DFT results

When NiSi64 (P-43m) is calculated with r²SCAN, the ⟨q_Bader⟩(Ni) is -0.02 e and the ⟨q_Bader⟩(Si) is 0.00 e.
We ran r²SCAN on YSc5Mg4 (P4/mmm, no. 123) and found that its ⟨q_Bader⟩(Y) is 0.63 e, its ⟨q_Bader⟩(Sc) is 0.63 e and its ⟨q_Bader⟩(Mg) is -0.90 e.
When Nb5Ga2As (I4/mcm, no. 140) is calculated with r²SCAN, the ⟨q_Bader⟩(Nb) is 0.68 e, the ⟨q_Bader⟩(Ga) is -0.99 e and the ⟨q_Bader⟩(As) is -1.43 e.
When BaPdZnSn2 (I-4m2, no. 119) is calculated with r²SCAN, the ⟨q_Bader⟩(Ba) is 1.26 e, the ⟨q_Bader⟩(Pd) is -0.74 e, the ⟨q_Bader⟩(Zn) is 0.00 e and the ⟨q_Bader⟩(Sn) is -0.26 e.